First-principles data

According to HSE06, tetragonal copper magnesium oxide (CuMg7O8) (No. 123) has an electron effective mass m* of 1.10 m0.